First-principles data

formula	space group	functional	remark	ΔH_mix relative to PtPd3 (Pm-3m) and PtFe3 (Pm-3m) [meV per atom]
tetragonal Pt2FePd5	No. 139	mBEEF	doubtful	-80.96
PtFe2Pd	P4/mmm	RPA@PBEsol	doubtful: it includes the strain energy of another functional's geometry	-163.3